Simulation summary

Calculations on As2Ba3La3PSe3 in Cm, no. 8 with MACE-MPA-0 (machine-learned potential) yield a polycrystalline transverse sound velocity of 2.400 km/s and a Debye characteristic temperature from elastic data of 247.3 K.
With r2SCAN+D3(BJ), we obtain for HfSSe3Zr in Cm, no. 8 (remark: doubtful) an electron band mass of 0.50 mₑ.